substitutional Si on the C site near the SiO2/4H-SiC(11-20) interface, on the 4H-SiC side, 2.0 Å from interface 2, site with 4 Si nearest neighbors; hybrid DFT (HSE06) (remark: one site in one model; shallow levels aren't counted; includes a wider rearrangement of the stack; its depth differs with its charge); favoured charge state with the Fermi energy at the 4H-SiC VBM 2 e; equilibrium charge state at EF = EC in 4H-SiC 0.00 e